{"formula": "Ni substituting for Ru at the Σ5 (310)[001] symmetric tilt grain boundary in CsCl-type RuAl", "case": "one solute atom per 0.84 nm²", "xc": "RPBE", "remark": "not checked against measurements", "segregation energy from a substitutional site in bulk RuAl (negative if bound) (most stable site) [eV]": 0.15}